A dilute As dopant in B20 cobalt monosilicide (P213, no. 198) was studied in r2SCAN meta-GGA, where its enthalpy of solution of As substituting for Si equals 0.64 eV, its solution energy of As on the Si site at saturation equals 1.05 eV, its ΔV per As-for-Si substitution equals 3.1 Å³ and its Eb(As_Si–vacancy) equals 0.34 eV.